HSE run on tetragonal ZnPd3Mg2 (P4/mmm, no. 123) finished: atomic volume = 15.2 Å^3/atom